Simulation summary

According to RPBE, diffusion of the Ti self-interstitial along the Σ13 (510)[001] symmetric tilt grain boundary in rock-salt TiN (remark: not checked against measurements; may depend on the cell's width) has a migration barrier (along [1-50]) of 5.11 eV, a migration barrier in the easiest direction minus the bulk's of 0.64 eV and a migration barrier in the easiest direction minus the bulk's, plus the segregation energy of -7.41 eV.
According to r2SCAN, diffusion of the pair of substitutional Al and a vacancy on Co sites along the Σ11 (113)[1-10] symmetric tilt grain boundary in fluorite CoSi2 (remark: not checked against measurements; the defect's lowest form includes an antisite, and might come apart; a path might leave an antisite behind; may depend on the cell's width; a lower path may exist) has a migration barrier (along [1-10]) of 3.61 eV, a migration barrier (along [33-2]) of 3.61 eV, a migration barrier in the easiest direction minus the bulk's of 0.92 eV and a migration barrier in the easiest direction minus the bulk's, plus the segregation energy of -1.11 eV.
According to optB86b-vdW on r²SCAN geometries, Re migration by the vacancy mechanism in IrSi in Pnma (on Ir's site, paired with a vacancy of Ir, axes b < a < c) (remark: not checked against measurements; activation energies built on it missed their lab check) has a migration barrier (along [010]) of 2.75 eV, a upper bound on the migration barrier (in all three dimensions) of 2.84 eV and a top of the highest hop in which the guest moves (above the lowest guest-vacancy pair) of 2.82 eV.
According to RPBE, diffusion of the pair of substitutional Co and a vacancy on Si sites in bulk C54 TiSi2 (remark: not checked against measurements) has a migration barrier of 0.75 eV.
At the PBEsol level, diffusion of the interstitial N along the (103)[010] symmetric tilt grain boundary in C11b WSi2 (remark: not checked against measurements) shows a migration barrier (along [010]) of 0.90 eV, a migration barrier (along [-301]) of 1.99 eV, a migration barrier in the easiest direction minus the bulk's of 0.05 eV and a migration barrier in the easiest direction minus the bulk's, plus the segregation energy of -1.32 eV.
According to r2SCAN, vacancy-assisted Sn migration in niobium disilicide in P6_222 (on the Si sublattice, in a pair with one Si vacancy) (remark: not checked against measurements; activation energies built on it missed their lab check) has a migration barrier (along [1-10]) of 1.01 eV, a upper bound on the migration barrier (in all three dimensions) of 1.04 eV and a top of the highest hop in which the guest moves (above the lowest guest-vacancy pair) of 0.73 eV.
At the RPBE level, diffusion of the interstitial N along the coincidence interface of C54 TiSi2(001) with Si-terminated 3C-SiC(111) (coincidence cell of 3:7 surface cells, in-plane misorientation 10.7°, SiC slab strained by 1.6% and 1%, a axis shortest and c axis longest) (remark: the same calculation in r2SCAN missed its lab check; an idealized interface) shows a migration barrier (along [110]) of 2.35 eV, a migration barrier (in the plane, perpendicular to [110]) of 2.35 eV, a migration barrier in the easiest direction minus the bulk's of 1.53 eV and a migration barrier in the easiest direction minus the bulk's, plus the segregation energy of -0.85 eV.
At the r2SCAN level, Au migration by the interstitial mechanism in TaB2 in P6/mmm (remark: not checked against measurements; the ideal crystal is unstable in this method) shows a migration barrier (within the (001) plane) of 4.04 eV, a upper bound on the migration barrier (in all three dimensions) of 5.35 eV, a solution energy at the highest saddle (against bulk Au) of 12.95 eV, an energy of the true interstitial above the lowest form, where it takes a host atom's site of 5.24 eV and a migration barrier as a true interstitial, never resting on a host atom's site of 0.14 eV.
At the optB86b-vdW on r²SCAN geometries level, vacancy-assisted vanadium migration in ScAl in Pm-3m (on the Sc sublattice, in a pair with one Sc vacancy) (remark: not checked against measurements; the whole cell distorts, so it may depend on the cell's size; an upper bound; activation energies built on it missed their lab check) shows a migration barrier (in all three dimensions) of 1.50 eV and a top of the highest hop in which the guest moves (above the lowest guest-vacancy pair) of 1.50 eV.
According to RPBE on r²SCAN geometries, diffusion of interstitial Co in iridium dioxide in P4_2/mnm (remark: not checked against measurements) has a migration barrier (along [001]) of 0.31 eV, a migration barrier (in all three dimensions) of 2.18 eV and a solution energy at the highest saddle (against bulk Co) of 2.92 eV.
At the PBEsol on r²SCAN geometries level, diffusion of interstitial Li in rhodium monosilicide in Pnma (c > a > b) (remark: not checked against measurements) shows a migration barrier (along [010]) of 1.32 eV, a migration barrier (within the (100) plane) of 1.48 eV, a migration barrier (in all three dimensions) of 2.21 eV and a solution energy at the highest saddle (against bulk Li) of 2.34 eV.
At the RPBE on r²SCAN geometries level, vacancy-assisted Ge migration in niobium trialuminide in I4/mmm (on the Al sublattice, in a pair with one Al vacancy) (remark: not checked against measurements; activation energies built on it missed their lab check) shows a migration barrier (within the (001) plane) of 1.05 eV, a upper bound on the migration barrier (in all three dimensions) of 1.34 eV and a top of the highest hop in which the guest moves (above the lowest guest-vacancy pair) of 0.83 eV.
At the PBEsol level, the In–vacancy pair moving on the Ca sublattice in fluorite calcium difluoride (path: the lowest for long-range travel, charge -1) (remark: not checked against measurements) shows a migration barrier of 2.27 eV, a migration volume (positive if pressure raises the barrier) of 18.5 Å³, a slope of the migration barrier with tensile biaxial strain in the (001) plane (minimum over orientations) of -189 meV/%, a slope of the migration barrier with tensile biaxial strain in the (001) plane (maximum over orientations) of -80 meV/%, a slope of the migration barrier with tensile strain under uniaxial stress along [110] (minimum over orientations) of -74 meV/% and a slope of the migration barrier with tensile strain under uniaxial stress along [110] (maximum over orientations) of 33 meV/%.
At the r2SCAN level, the Mg–vacancy pair moving on the Ag sublattice in elemental silver (path: the lowest for long-range travel) shows a migration barrier of 0.59 eV.
At the PBEsol on r²SCAN geometries level, diffusion of interstitial Mg in hafnium diboride in P6/mmm (remark: not checked against measurements) shows a migration barrier (within the (001) plane) of 2.28 eV, a migration barrier (in all three dimensions) of 2.92 eV, an energy of the true interstitial above the lowest form, where it takes a host atom's site of 1.75 eV and a migration barrier as a true interstitial, never resting on a host atom's site of 0.52 eV.
At the RPBE on r²SCAN geometries level, vacancy-assisted Be migration in TiAlN2 in I4_1/amd (alloy with ordered site occupancy, diffusing atom at a N lattice site, forming a pair with a missing N atom) (remark: not checked against measurements; activation energies built on it missed their lab check) shows a migration barrier (along [010]) of 1.96 eV, a upper bound on the migration barrier (in all three dimensions) of 2.05 eV and a top of the highest hop in which the guest moves (above the lowest guest-vacancy pair) of 1.23 eV.
At the r2SCAN level, diffusion of interstitial Cu in zirconium disilicide in Cmcm (lattice parameters ordered b > a > c) (remark: not checked against measurements) shows a migration barrier (within the (010) plane) of 2.30 eV, a upper bound on the migration barrier (in all three dimensions) of 4.21 eV and a solution energy at the highest saddle (against bulk Cu) of 2.88 eV.
According to optB86b-vdW on r²SCAN geometries, diffusion of interstitial Sn in molybdenum monophosphide in P-6m2 (remark: not checked against measurements) has a migration barrier (within the (001) plane) of 3.17 eV, a migration barrier (in all three dimensions) of 3.26 eV, a solution energy at the highest saddle (against bulk Sn) of 10.58 eV, an energy of the true interstitial above the lowest form, where it takes a host atom's site of 2.90 eV and a migration barrier as a true interstitial, never resting on a host atom's site of 0.36 eV.
According to HSE06 on r²SCAN geometries, diffusion of interstitial Ti in molybdenum monocarbide in P-6m2 (remark: not checked against measurements; a hybrid on so coarse a k-mesh is unreliable in a metal) has a migration barrier (within the (001) plane) of 2.56 eV.
According to RPBE on r²SCAN geometries, vacancy-assisted Mo migration in titanium monosilicide in Pnma (Ti-site substitution plus Ti vacancy, b < c < a cell convention) (remark: not checked against measurements; activation energies built on it missed their lab check) has a migration barrier (along [010]) of 3.60 eV, a upper bound on the migration barrier (in all three dimensions) of 3.79 eV and a top of the highest hop in which the guest moves (above the lowest guest-vacancy pair) of 3.60 eV.
According to optB86b-vdW on r²SCAN geometries, diffusion of interstitial Os in tantalum mononitride in P-62m (remark: not checked against measurements) has a migration barrier (along [001]) of 2.57 eV and a upper bound on the migration barrier (in all three dimensions) of 3.47 eV.
According to optB86b-vdW on r²SCAN geometries, vacancy-assisted Sc migration in Nb4N3 in I4/mmm (on the Nb sublattice, in a pair with one Nb vacancy) (remark: not checked against measurements; activation energies built on it missed their lab check) has a migration barrier (within the (001) plane) of 3.72 eV, a upper bound on the migration barrier (in all three dimensions) of 4.48 eV and a top of the highest hop in which the guest moves (above the lowest guest-vacancy pair) of 3.72 eV.
At the optB86b-vdW on r²SCAN geometries level, vacancy-assisted Zn migration in rhodium aluminide in Pm-3m (on the Al sublattice, in a pair with one Al vacancy) (remark: not checked against measurements; activation energies built on it missed their lab check) shows a migration barrier (in all three dimensions) of 1.95 eV and a top of the highest hop in which the guest moves (above the lowest guest-vacancy pair) of 1.80 eV.
At the r2SCAN level, vacancy-assisted Ca migration in zirconium boride in P6/mmm (on the Zr sublattice, in a pair with one Zr vacancy) (remark: not checked against measurements; activation energies built on it missed their lab check) shows a migration barrier (within the (001) plane) of 5.64 eV, a upper bound on the migration barrier (in all three dimensions) of 8.23 eV and a top of the highest hop in which the guest moves (above the lowest guest-vacancy pair) of 3.51 eV.